First-principles data

## Ca₃Ir₄Si₄ (I4̄3m)
r2SCAN results
formation energy: -0.97 eV/atom

## NaAgIn₄Pb (P4/nmm)
r²SCAN+rVV10 results
formation energy: -0.09 eV/atom

## CsNa2PS4 (I-42m)
r2SCAN results
formation energy: -1.09 eV/atom

## LiInSe (Pnma)
HSE06+D3 results
formation energy: -0.82 eV/atom

## Pt₂CuAl₄ (R3̄m)
r2SCAN results
formation energy: -0.84 eV/atom

## LuSF (P213)
r2SCAN results
formation energy: -3.22 eV/atom

## Fe₈C (I4/mmm)
r2SCAN results
formation energy: 0.05 eV/atom

## rutile-type ZrO2 (P42/mnm)
r2SCAN results
formation energy: -3.68 eV/atom
experiment: ZrO2 (phase not stated): formation enthalpy = -258.2 kcal/mol (298 K)

## ScP₂O₆F (I4̄2d)
r2SCAN results
formation energy: -2.90 eV/atom

## MoBr₂F (C2/m)
rev-vdW-DF2 results
formation energy: -1.15 eV/atom

## AgGaGeSe₄ (I4̄)
r2SCAN results
formation energy: -0.42 eV/atom

## CrS (P63/mmc)
r2SCAN results
formation energy: -0.87 eV/atom
experiment: CrS (phase not stated): formation enthalpy = -155.7 kJ/mol (298 K)

## Ba₆Sn₂C (Fm3̄m)
r2SCAN results
formation energy: -0.39 eV/atom

## Lu₄(BO₃)₂(CO₃)₃ (C2/c)
r2SCAN results
formation energy: -2.74 eV/atom

## Cs₂ZrI₆ (P6₃mc)
r²SCAN+rVV10 results
formation energy: -1.46 eV/atom

## Li2Ge2Te3 (Cm)
r2SCAN results
formation energy: -0.46 eV/atom

## Sn₂ClF₃ (P2₁3)
r²SCAN+rVV10 results
formation energy: -2.17 eV/atom

## Fe3AgN (Pm-3m)
r2SCAN results
formation energy: 0.04 eV/atom

## La₄PaCoRu (Cc)
r2SCAN results
formation energy: -0.24 eV/atom

## Li₂MnO₂F (C2/m)
r²SCAN+U results
formation energy: -2.49 eV/atom

## Li₂MgI₄ (Pmn2₁)
r²SCAN+rVV10 results
formation energy: -1.27 eV/atom

## KAgAl₂Cl₈ (I4̄)
r²SCAN+rVV10 results
formation energy: -1.75 eV/atom

## KBH₄ (F4̄3m)
r2SCAN results
formation energy: -0.43 eV/atom
experiment: formation enthalpy = -227 kJ/mol (cubic, 298 K)

## Hf₃Pd₂ (I4/mmm)
r2SCAN results
formation energy: -0.53 eV/atom